- Mo2Zn(10-10) surface in P-3m1, 15.3 Å film: LDA density of states within about 0.2 eV of the Fermi energy 0.725 states/eV per atom
- Ca2Pd6Sb in C2/m: v2-sregTM density of states within about 0.2 eV of the Fermi energy 0.477 states/eV per atom